Calculated properties

- SrSc4Pt5 [P4/mmm]: r²SCAN calculated band gap 0.0 eV